Simulation summary

Crystal; Symmetry; Functional; Result
W₄TaZrHf₂Si₄; Amm2; r2SCAN+SOC; density of electronic states g(E) within roughly 0.4 eV on either side of the Fermi level 0.588 states/eV per atom
Sn₃NiRh₂La₃; P6̄2m; LDA; cell volume per atom 21 Å3/atom